Simulation summary

HISS run on C on O's site with added F near the interface of amorphous SiO₂ on amorphous InGaZnO₄ (model 2), a-InGaZnO₄ side of interface 1, d = 4.0 Å (remark: one site in one model; the glass itself may hold the carrier; includes a wider rearrangement of the stack; the same calculation in HSE06 missed its lab check) finished: transition level above valence band of amorphous InGaZnO4 (+3/+1) = 3.00 eV
r2SCAN run on N replacing O near the interface of an amorphous Al₂O₃ layer on amorphous InGaZnO₄, a-InGaZnO₄ side of interface 1, d = 0.2 Å (remark: one site in one model; one charge is only metastable; the glass itself may hold the carrier; includes a wider rearrangement of the stack; the same calculation in HSE06 missed its lab check) finished: transition level above valence band of amorphous InGaZnO4 (+2/+1) = 1.69 eV